First-principles data

Na₂Fr₂TeSe [Imma, orthorhombic]; HSE06 hybrid DFT (remark: doubtful: it includes the strain energy of another functional's geometry); formation energy referenced to the P4/nmm phases of FrNaTe and FrNaSe 9.984 meV/atom